Within DFT-r2SCAN, an O atom (bonded to 3 In and 1 Zn; 3.35 Å from the defect) (the higher in shift of 2 such) at interstitial H (charge -1; as a hydroxyl; nearest metals Zn at 2.4 Å, Zn at 2.4 Å, Zn at 2.5 Å, In at 2.8 Å and In at 2.9 Å) in amorphous In-Ga-Zn oxide (In:Ga:Zn = 3:1:2) (remark: not checked against measurements; a learned potential made the glass; metals trap two of the electrons, and in HSE06 such forms are almost never as stable as charge +1; without the cell's charged background, about 0.2 eV higher per unit of positive charge; with the core hole its sign may differ) is found to have a ΔE$_{B}$(O 1s, initial state) with respect to the pristine-film O average of -0.11 eV and a defect-induced initial-state shift in the O 1s binding energy of the same atom of -0.04 eV. A surface Mo atom (bonded to 10 Mo, and to C of the adsorbate; level with the adsorbate-free surface's top heavy atom; one of 2 alike) beside the adsorbed product of the step InMe3 → InMe2* + Me* on adsorbate-free Mo (110) facet (coverage = 0.89/nm2) was studied in r2SCAN ΔSCF on r2SCAN+rVV10 geometries (remark: its lab check passed, but had no case like this; the product may have lower forms), where its Mo 3d5/2 core-level binding energy relative to E$_{F}$ (calibrated against one experimental peak) equals 227.73 eV, its Mo 3d5/2 binding energy shift relative to the substrate peak equals -0.16 eV, its initial-state contribution to the Mo 3d5/2 core-level shift relative to the substrate peak equals -0.10 eV and its final-state term of ΔE$_{B}$(Mo 3d5/2) relative to the substrate peak equals -0.06 eV. the reaction Rh(acac)(CO)2* → Rh(CO)2* + acac* on Rh(111) precovered with 10.2 H per nm² (1.57 nm² cell, acac: acetylacetonate) was studied in harmonic transition-state theory on optB88-vdW//rev-vdW-DF2 (remark: the same calculation in rev-vdW-DF2 missed its lab check on clean surfaces' barriers; the barrier may be too high, as the path starts above the reactants' lowest state; may be too fast, as any rise to the separated fragments isn't counted), where its log10(k$_{f}$/s⁻¹) at 200 °C equals -1.8, its log10(k$_{f}$/s⁻¹) at 300 °C equals 0.8, its log10(k$_{f}$/s⁻¹) at 400 °C equals 2.7 and its log10(reaction probability per collision from the gas) at 300 °C, site blocking by the layer ignored equals 0.0. Within rev-vdW-DF2//PBE0-D3(BJ), the gas-phase reaction HfBr3 → HfBr2 + Br (remark: not checked against measurements) is found to have a reaction enthalpy at 298 K of 434.6 kJ/mol. The reaction HfCp(NMe2)3 → C11H22HfN3* + H* (by C-H scission; HfCp(NMe2)3 = (cyclopentadienyl)tris(dimethylamido)hafnium) at a full inhibitor layer of hexanethiol (bound by HexSH → C6H13S* + ½ H2; 5.7 per nm²) on bare Ru(0001) (1.57 nm² cell) was studied in rev-vdW-DF2//r2SCAN+rVV10 (remark: not checked against measurements; from a constrained structure, not a true saddle; the inhibitors move aside, over an unknown barrier), where its saddle-point energy relative to the isolated reactants equals 7.77 eV, its activation barrier from the adsorbed state equals 8.18 eV and its change in transition-state energy on inhibition, inhibited minus uninhibited, most favourable site on each surface equals 10.10 eV. Within r2SCAN with half a core hole, an O atom (neighbours Zn at 1.97 Å (which has 5 O), In at 2.04 Å (6 O), In at 2.15 Å (5 O), Zn at 2.41 Å (5 O)) in amorphous In-Ga-Zn-O (In:Ga:Zn = 5:1:6) (defect-free, melt-quenched sample 4, broadened by 1 eV, energy scale aligned to the experimental peak of ZnO) (remark: not checked against measurements; a learned potential made the glass) is found to have an O K-edge absorption intensity at the top of peak 1 of 4 (as a cross section) of 0.86 Mb, a maximum cross-section σ$_{max}$ of O K-edge absorption peak 2 of 4 of 0.86 Mb, a maximum cross-section of the 3rd of 4 peaks in the O K-edge absorption spectrum of 0.90 Mb and an absolute height of the 4th of 4 oxygen K-edge XAS peaks of 0.53 Mb. Within ωB97M-V//ωB97X-D3(BJ), the gas-phase dissociative ionization e⁻ + SnMeF2 → SnMeF⁺ + F + 2 e⁻ (remark: not checked against measurements) is found to have a thermochemical threshold E$_{th}$(0 K) of 12.23 eV. Within r2SCAN+rVV10, ZrO$_{2}$:Y,Ta (3.12 and 3.12 cat%, respectively) in the monoclinic P21/c phase (unstressed, disorder represented by a single Zr$_{30}$YTaO$_{64}$ quasirandom cell) is found to have an ε$_{r}$^S (static, mean) of 20.0, a lowest principal clamped static permittivity ε^S of 16.2, an intermediate principal static dielectric constant at constant strain of 21.0 and a highest principal static relative permittivity at constant strain of 22.7. SrAuSi3 (space group I4mm) (r2SCAN structure) was studied in LAK, where its ρλ along the a axis at constant λ equals 13.9 ×10⁻¹⁶ Ω m², its ρλ along the c axis at constant λ equals 54.6 ×10⁻¹⁶ Ω m² and its resistivity × mean free path (constant MFP, based on direction-averaged conductivity) equals 18.4 ×10⁻¹⁶ Ω m². Within r2SCAN+rVV10, HCl adsorbed on TiN(111) terminated by a complete F layer on the sites of the next N layer (associative (non-dissociative) adsorption at 1.08 nm⁻²) (remark: an idealized termination) is found to have a surface preparation energy (distortion to the adsorption geometry) of 0.01 eV, a ΔE$_{def}$ of the adsorbate of 0.00 eV, an interaction energy between the distorted adsorbate and distorted surface of -0.16 eV, a nonlocal dispersion contribution to the adsorption energy of -0.10 eV, a change in zero-point energy upon adsorption of 0.03 eV and a maximum harmonic frequency of the adsorbate of 2922 cm⁻¹. Within DFT-r2SCAN, an interface-adjacent O vacancy in the SiO$_{2}$/4H-SiC(1$\bar{1}$00) heterostructure (2-coordinated site (all Si) in amorphous SiO$_{2}$, 4.6 Å away from interface 2) (remark: one site in one model; the same calculation in HSE06 missed its lab check) is found to have a U_eff (q = 0) of 1.13 eV and a U_eff (q = -1) of 0.54 eV. Within r2SCAN+rVV10, the reaction SiMe3(NMe2) → SiMe3* + NMe2* (opening one of the surface's Si-O bonds; SiMe3(NMe2) = (dimethylamino)trimethylsilane) on α-cristobalite SiO$_{2}$(101) with a surface Si-H density of 4.9 nm⁻² (1.63 nm² supercell) is found to have a Si–O separation at the saddle point for the bond that forms of 1.85 angstrom, a N–Si separation at the saddle point for the bond that forms of 1.80 angstrom, a d$_{TS}$(Si–N) of the bond cleaved in the reaction of 2.13 angstrom, a d$_{TS}$(O–Si) of the bond cleaved in the reaction of 2.20 angstrom and a lower bound on the imaginary frequency along the reaction coordinate at the transition state of 121 cm⁻¹. An O atom (bonded to 2 In and 2 Zn; 3.28 Å from the defect) at interstitial H (charge +1; as a hydroxyl; nearest metals Ga at 2.4 Å, Zn at 2.5 Å, Zn at 2.6 Å, In at 2.9 Å and Zn at 2.9 Å) in melt-quenched amorphous InGaZnO$_{4}$ (quench rate 270 K/ps) was studied in LAK on r2SCAN geometries (remark: such values missed their lab check; a learned potential made the glass; includes a lasting rearrangement of the glass), where its ¹⁷O QCC (C_Q) equals -1.48 MHz. Within HSE06 + transition-state theory with r2SCAN prefactors, missing oxygen atom in amorphous Ga-Zn oxide with an Ga-to-Zn atomic ratio of 5:1 (number of atoms: 174, sample index: 2) (remark: a learned potential made the glass; not checked against measurements) is found to have a log10 D (cm²/s) at 100 °C, q = +2 of -23.0, a log10 D (cm²/s) at 200 °C, q = +2 of -18.3, a log10 D (cm²/s) at 300 °C, q = +2 of -15.3 and a log10 D (cm²/s) at 400 °C, q = +2 of -13.2. Within rev-vdW-DF2//r2SCAN+rVV10, HfCl4 adsorbed on a full inhibitor layer of bis(dimethylamino)dimethylsilane (bound by SiMe2(NMe2)2 → SiC6H17N2* + ½ H2; 0.7 per nm²) on bare (0001) face of cobalt (1.47 nm² supercell) (remark: not checked against measurements) is found to have a molecular ΔE$_{ads}$ (negative for binding) of -2.03 eV. the isolated neutral Ni–Br diatomic system (lowest-lying state found, measured from the free-atom dissociation limit) was studied in scalar-relativistic PBE0 (remark: not checked against measurements), where its pair interaction energy at an interatomic distance of 0.6 Å equals 866.6 eV, its pair interaction energy at an interatomic distance of 0.7 Å equals 504.5 eV, its pair interaction energy at an interatomic distance of 0.8 Å equals 291.2 eV, its pair interaction energy at an interatomic distance of 0.9 Å equals 167.4 eV, its pair interaction energy at an interatomic distance of 1 Å equals 99.35 eV and its pair interaction energy at an interatomic distance of 1.1 Å equals 60.65 eV. a single Ru adatom on monolayer MoS2 under 1.5% of biaxial tension was studied in transition-state theory on r2SCAN+rVV10 (remark: this method missed its lab check on barriers), where its Γ$_{hop}$ per path in the easiest direction at 25 °C equals 0.054 s⁻¹, its Γ$_{hop}$ per path in the easiest direction at 100 °C equals 35 s⁻¹, its Γ$_{hop}$ per path in the easiest direction at 250 °C equals 57000 s⁻¹ and its Γ$_{hop}$ per path in the easiest direction at 400 °C equals 3.5e+06 s⁻¹. The N vacancy adjacent to a substitutional Al impurity at the Si site in sinoite (Si$_{2}$N$_{2}$O) (charge -1, spin 1/2, about C1 symmetry, nucleus: Si with 1 O at 1.65 Å and 2 N at 1.74 to 1.76 Å, with the most spin) was studied in DD-PBE0 on HSE06 geometries, where its net unpaired spin inside the atomic Voronoi polyhedron equals 0.317 electrons. Within optB88-vdW//r2SCAN+rVV10, the reaction O-H* + RuCpEt(CO)2 → O-Ru(C5H5)(CO)2* + C2H6 (RuCpEt(CO)2 = dicarbonyl(cyclopentadienyl)(ethyl)ruthenium) on hydroxylated monoclinic ZrO2(-111), with 4.5 bridging OH per nm² (1.33 nm² cell) (remark: not checked against measurements) is found to have a reaction energy with the products still adsorbed, referenced to the separated reactants of -1.23 eV, a reaction energy from the separated reactants to the separated products of -0.87 eV and an energy cost of desorbing the volatile by-product of 0.36 eV. the gas-phase dissociation WF5(SMe)⁻ → WF4(SMe) + F⁻ was studied in ωB97M-V//ωB97X-D3(BJ) (remark: not checked against measurements), where its energy of dissociation at 0 K equals 3.98 eV. Within ωB97X-D3(BJ), gaseous Fe(O2CH) (name: (formato)iron) (remark: a ground state's spin is unsure) is found to have a zero-point vibrational energy of 0.632 eV, a lowest harmonic vibrational wavenumber of 222 cm⁻¹ and a highest normal-mode frequency (harmonic) of 3081 cm⁻¹. cyclo[CCHCHCHCH] adsorbed on Al/Sc-terminated Al3Sc(111) precovered with 13.8 Al per nm² (surface cell area 1.16 nm²) was studied in rev-vdW-DF2 (remark: this method missed its lab check on clean surfaces), where its energy of formation from CH$_{4}$(g) and H$_{2}$(g) equals 5.52 eV and its change in adsorbate binding energy from the clean surface (positive = weakened, negative = strengthened) equals 0.63 eV. the pre-reactive complex of the abstraction RhCl(PF₃)₂ + CH₃ → Rh(PF₃)₂ + CH₃Cl in the gas phase (doublet) was studied in ωB97M-V//ωB97X-D3(BJ) (remark: not checked against measurements), where its H − H(separated reactants) at 298 K equals -117.6 kJ/mol. Within transition-state theory on r2SCAN+rVV10, the reaction Ru(tmm)(CO)3 → Ru(tmm)(CO)2* + CO (Ru(tmm)(CO)3 = tricarbonyl(trimethylenemethane)ruthenium) at a full inhibitor layer of HCOOH (bound by HCOOH + NH2* → CHO2* + NH3; 4.3 per nm²), less one molecule per cell, on a-Si$_{3}$N$_{4}$ slab terminated by NH$_{2}$ (4.3 nm⁻²) and NH (4.3 nm⁻²) (1.16 nm² supercell, gas pressure 10 Pa) (remark: not checked against measurements; an unconfirmed saddle; its edge-sharing tetrahedra may be unusually reactive; one patch of a glass that a learned potential made; the slab has a lower form; with estimated vibrations) is found to have a log10(ν / s⁻¹) of the reaction out of the adsorbed state at 250 °C of 13.5 and a decadic logarithm of the rate coefficient in s⁻¹ for reaction out of the adsorbed state at 250 °C of -2.8.